DFT results

formula; method; remark; calculated band gap [eV]
Σ49 (853)[-111] symmetric tilt grain boundary in diamond-cubic Si; PBEsol; "from thin grains and few k-points, so it can be tenths of an eV off; a lower structure may exist; may depend on the cell's size"; 0.75